Computed values

[r2SCAN meta-GGA] Ga2RuMg in P21/c, no. 14: H adsorption energy (r2SCAN) = -0.74 eV
[vdW-DF-cx] InSbSe3 in P321, no. 150: E_form = -0.36 eV atom⁻¹